DFT results

Q: What does LAK give for LiIr3 (#44) (remark: not checked against measurements)?
A: The G/A (ballistic) across (001) is 0.820 ×10¹⁵ S/m², the G/A (ballistic) across (100) is 1.15 ×10¹⁵ S/m², the G/A (ballistic) across (010) is 0.696 ×10¹⁵ S/m², the G/A (ballistic) across (110) is 1.14 ×10¹⁵ S/m², the G/A (ballistic) across (101) is 1.09 ×10¹⁵ S/m² and the G/A (ballistic) across (011) is 0.826 ×10¹⁵ S/m².

Task: estimate the LAK result for Nb5B6 (#65) (a < b setting) (remark: not checked against measurements).
Answer: G/A (ballistic) across (001) 0.568 ×10¹⁵ S/m², G/A (ballistic) across (100) 0.623 ×10¹⁵ S/m², G/A (ballistic) across (010) 0.577 ×10¹⁵ S/m², G/A (ballistic) across (110) 0.624 ×10¹⁵ S/m², G/A (ballistic) across (101) 0.584 ×10¹⁵ S/m² and G/A (ballistic) across (011) 0.567 ×10¹⁵ S/m²

Task: estimate the r²SCAN+SOC result for Lu2Ni2Al (#71) (remark: not checked against measurements).
Answer: G/A (ballistic) across (111) 0.589 ×10¹⁵ S/m² and ballistic conductance per area, mean over all planes 0.543 ×10¹⁵ S/m²